thermal ALD growth of Rh on Rh(111) from alternating pulses of [Rh(Me-amd)(CO)2] and N2O, doses: 10 Pa for 2 s then 100 Pa for 10 s, with 5 s purges, Me-amd: N,N'-dimethylacetamidinate / a mean-field microkinetic model on optB88-vdW//rev-vdW-DF2 (worse than guessing on published processes) (remark: this model missed its lab check; the model has no sink for the precursor's carbon, so any that stays limits growth; near this end, deposition starts late, within 200 more cycles; near this end, the cycles swing, perhaps falsely, and their mean is taken) / T_low of the atomic layer deposition window, scanned from 50 to 400 °C: 250 °C